Calculated properties

Q: What does MPB, on r2SCAN+rVV10 with the gap of HSE06 give for silver niobate [R3c, No. 161]?
A: The minimum center-to-center spacing of two waveguides at a wavelength of 633 nm is 737 nm.

Q: What does MPB, on r2SCAN with the gap of HSE06 give for ZnBeTe2 [I-42d, No. 122]?
A: The minimum center-to-center spacing of two waveguides at a wavelength of 633 nm is 594 nm.